Calculated properties

IrAgCu2 [P4/mmm], at 5 GPa | PBEsol | lowest optical phonon frequency at Γ (imaginary shown as negative): 96.30 cm-1
FrYSe2 [R-3m, No. 166] | PBEsol | lowest optical phonon frequency at Γ (imaginary shown as negative): 48.68 cm-1
BaCaAuBi [F-43m] | PBEsol | lowest optical phonon frequency at Γ (imaginary shown as negative): 36.84 cm-1 | birefringence Δn (ne − no): 0.000
GaBP2 [Pmc21, No. 26] | PET-OMAD-S (machine-learned potential) | lowest optical phonon frequency at Γ (imaginary shown as negative): 91.71 cm-1
AgCr2BiF8 [I422, No. 97] | PBEsol | lowest optical phonon frequency at Γ (imaginary shown as negative): 63.79 cm-1
Zn2SeTe [P3m1, No. 156], at 0.5 GPa | PET-MAD-S 1.6+D3(BJ) (machine-learned potential) | lowest optical phonon frequency at Γ (imaginary shown as negative): 29.49 cm-1
lead sulfide (PbS) [P4/nmm, No. 129] | r²SCAN+rVV10 | lowest optical phonon frequency at Γ (imaginary shown as negative): 57.64 cm-1
Ga3AlP2As2 [R3m], +1% biaxial strain in the (11-20) plane | r2SCAN | lowest optical phonon frequency at Γ (imaginary shown as negative): 58.70 cm-1 | mean electronic dielectric constant ε∞: 9.732 | polarization-averaged long-wavelength refractive index: 3.120
V5Fe [Cmmm] | HSE06 | lowest optical phonon frequency at Γ (imaginary shown as negative): 217.9 cm-1
SnGe3S8 [C2/m, No. 12] | rVV10 | lowest optical phonon frequency at Γ (imaginary shown as negative): 30.57 cm-1
Sr3NF3 [P21/m, No. 11] | PET-MAD-S 1.6 (machine-learned potential) | lowest optical phonon frequency at Γ (imaginary shown as negative): 56.50 cm-1
CsLaIn2I6 [R3, No. 146] | PBEsol | lowest optical phonon frequency at Γ (imaginary shown as negative): 19.56 cm-1 | mean electronic dielectric constant ε∞: 4.711 | polarization-averaged long-wavelength refractive index: 2.171
SrGaB2O6 [R-3, No. 148], -1% biaxial strain in the (0001) plane | PBEsol | lowest optical phonon frequency at Γ (imaginary shown as negative): 121.0 cm-1
MgCu5 [P-62m, No. 189] | EAM (force field) | lowest optical phonon frequency at Γ (imaginary shown as negative): 101.6 cm-1
TiV2Ir [F-43m, No. 216] | PBEsol | lowest optical phonon frequency at Γ (imaginary shown as negative): 209.5 cm-1 | dimensionless electron–phonon coupling λel-ph: 0.212 | electronic MFP λe (T = 300 K): 11.09 nm
CdBeSSe [Pmn21], +2.4% biaxial strain in the (001) plane, other dimensions held | r2SCAN | lowest optical phonon frequency at Γ (imaginary shown as negative): 50.43 cm-1 | mean electronic dielectric constant ε∞: 5.607 | polarization-averaged long-wavelength refractive index: 2.368